Task: estimate the r2SCAN+rVV10 result for the reaction Ga-O + CH3OH → Ga-OCH3 + H-O of one molecule with one Ga-O bond in amorphous-phase InGaZnO$_{4}$ (one site chosen for a low-lying TS, bond length 1.91 Å, attacked Ga neighbors: 5 O, leaving O neighbors: 2 Ga + 1 In, angles to the bond: 104°, 105°) (remark: a learned potential made the glass; other bonds change too).
Answer: zero-point energy correction to the pre-reaction complex energy (relative to the free gas and the empty glass) 0.12 eV and zero-point energy correction to the reaction energy (relative to the free gas and the empty glass) 0.12 eV